{"compound": "PbS", "system": "sheet", "method": "HSE06@PBE", "ionization potential [eV]": 4.8}
{"compound": "(0001)-oriented alpha-quartz BeF2 surface", "space_group": "P3121, no. 152", "system": "7.0 Å thick film", "method": "HSE06@PBE", "ionization potential [eV]": 11.6}
{"compound": "(11-20)-oriented rhombohedral Mg2HgZn2Te5 surface", "space_group": "R3m, no. 160", "system": "6.8 Å thick film", "method": "GGA-PBE", "ionization potential [eV]": 5.3}
{"compound": "PbSe", "system": "film with its surfaces parallel to the (110) planes, ~15 Å thick, outermost Pb replaced by Cd", "method": "LAK", "ionization potential [eV]": 5.0}
{"compound": "(010)-oriented orthorhombic GaAl2P2As surface", "space_group": "Imm2, no. 44", "system": "7.8 Å thick film", "method": "r²SCAN", "ionization potential [eV]": 5.7}
{"compound": "(001)-oriented rocksalt CdS surface", "space_group": "Fm-3m, no. 225", "system": "16.2 Å thick film", "method": "GGA-PBEsol", "ionization potential [eV]": 5.2, "experimental value": "CdS (phase not stated): ionisation energy 7.26 eV (photothreshold)"}
{"compound": "Sc5AlN6", "space_group": "C2/m", "system": "(100) surface, 6.6 Å film", "method": "GGA-PBEsol", "ionization potential [eV]": 3.3}
{"compound": "alpha-MgCl2", "space_group": "R-3m, no. 166", "system": "2D sheet, 1L", "method": "r2SCAN+D3(BJ)", "ionization potential [eV]": 8.6}